Calculated properties

formula & symmetry & theory & result \\
\hline
half-Heusler CdLiN & F$\bar{4}$3m & GGA-PBEsol & ΔE$_f$ 0.0 eV atom⁻¹ \\
GaAlN2 & R3m & rSCAN & electron band mass 0.24 m_e \\
KBa & Pm-3m & r2SCAN+D4 & calculated VBM–CBM gap 0.0 eV \\
Hf$_2$N$_3$Ti & I4/mmm & GGA-PBEsol & bulk elastic modulus 285 GPa \\